DFT results

Compound & Functional & Remark & Energy change on adsorbing a free atom at the step's foot (negative if bound) [eV] \\
\hline
Fe monomer at a close-packed step on Ni(100) & RPBE & the same calculation in r2SCAN+rVV10 missed its lab check on metal adatoms & -4.227 \\
a single Mo adatom at an A step (with a square microfacet) of Mg(0001) & RPBE & the same calculation in r2SCAN+rVV10 missed its lab check on metal adatoms; the adatom is metastable, as it's lower once it enters or rearranges the surface & -2.318 \\
Ag monomer at a close-packed step on Au(100) & PBEsol & the same calculation in r2SCAN+rVV10 missed its lab check on metal adatoms & -3.044 \\
Nb monomer at a step with a close-packed edge row on Nb(110) & r2SCAN+rVV10 & this method missed its lab check on metal adatoms; the slab's magnetism may be an artefact & -6.352 \\
single tin adatom at the B-type step edge, with its triangular microfacet, on ruthenium (0001) & RPBE & the same calculation in r2SCAN+rVV10 missed its lab check on metal adatoms & -4.449 \\
a single Al adatom at an A step (with a square microfacet) of Zr(0001) & PBEsol & the same calculation in r2SCAN+rVV10 missed its lab check on metal adatoms & -4.457 \\
Zn monomer at a close-packed step on Cu(100) & RPBE & the same calculation in r2SCAN+rVV10 missed its lab check on metal adatoms & -1.112 \\
single platinum adatom at the B-type step edge, with its triangular microfacet, on cobalt (0001) & RPBE & the same calculation in r2SCAN+rVV10 missed its lab check on metal adatoms; the adatom is metastable, as it's lower once it enters or rearranges the surface & -5.165 \\
single Zr adatom at an A step (with a square microfacet) of Hf(0001) & r2SCAN+rVV10 & this method missed its lab check on metal adatoms; the program warned about an electronic state; the slab's magnetism may be an artefact & -5.747 \\
Zr monomer at a close-packed step on Al(100) & RPBE & the same calculation in r2SCAN+rVV10 missed its lab check on metal adatoms; the adatom is metastable, as it's lower once it enters or rearranges the surface & -4.891 \\
a single Fe adatom at a B step (with a triangular microfacet) of Ti(0001) & r2SCAN+rVV10 & this method missed its lab check on metal adatoms; the adatom is metastable, as it's lower once it enters or rearranges the surface; functionals disagree on its spin & -4.574 \\
single W adatom at an A step (with a square microfacet) of Ir(111) & r2SCAN+rVV10 & this method missed its lab check on metal adatoms & -8.473 \\
Au monomer at a close-packed step on Ag(100) & r2SCAN+rVV10 & this method missed its lab check on metal adatoms & -3.754 \\